At the r2SCAN level, AgIn$_5$Ga (C2/c) shows an Ag 4d orbital occupancy per atom of 9.7, an Ag 4d-band center vs. E$_F$ (occupied states) of -5.46 eV, an In 5s orbital occupancy per atom of 1.3, an In 5s-band center vs. E$_F$ (occupied states) of -4.83 eV, an In 5p orbital occupancy per atom of 1.8 and an In 5p-band center vs. E$_F$ (occupied states) of -3.55 eV.